According to rev-vdW-DF2, a GaSe multilayer of 4 layers stacked AbbA-CaaC-AccA-CbbC (sites lettered from the bottom, anions in capitals) (remark: not checked against measurements) has a valence band edge referenced to the upper vacuum level of -5.448 eV and an energy of the conduction band bottom with the top-side vacuum level set to zero of -4.413 eV.
According to rev-vdW-DF2, a bilayer of GaSe-type Ga2SeTe (Te-Ga-Ga-Se from the bottom) on ZrSe2 in AbC AccA stacking (sites lettered from the bottom, anions in capitals, strained to a common lattice) (remark: not checked against measurements; rough, as the gap is nearly or fully closed) has a valence band edge referenced to the upper vacuum level of -5.298 eV and an energy of the conduction band bottom with the top-side vacuum level set to zero of -5.298 eV.
At the HSE06 on r²SCAN+rVV10 geometries level, parallel-stacked bilayer GaS in the AbbA BccB configuration (under a vertical pressure of 4 GPa, sites lettered from the bottom, anions in capitals) (remark: not checked against measurements) shows a VBM relative to the vacuum level above (at 0.13 of the way from Γ to K) of -6.233 eV, a projected weight of the highest-energy valence band state on layer 1 from the bottom of 49 %, a projected weight of the highest-energy valence band state on layer 2 from the bottom of 51 %, a conduction band edge at M with respect to the vacuum level above the slab of -3.680 eV, a share of the CBM partial charge density in layer 1 from the bottom of 46 % and a share of the CBM partial charge density in layer 2 from the bottom of 54 %.
According to rev-vdW-DF2 with spin-orbit coupling, a WS2 multilayer of 6 layers in AbA CaC AbA CaC AbA BcB order (sites lettered from the bottom, anions in capitals) (remark: not checked against measurements) has a vacuum-aligned VBM at Γ (upper-side vacuum) of -5.421 eV, a projected weight of the highest-energy valence band state on layer 1 from the bottom of 2 %, a projected weight of the highest-energy valence band state on layer 2 from the bottom of 12 %, a projected weight of the highest-energy valence band state on layer 3 from the bottom of 26 %, a projected weight of the highest-energy valence band state on layer 4 from the bottom of 28 % and a projected weight of the highest-energy valence band state on layer 5 from the bottom of 24 %.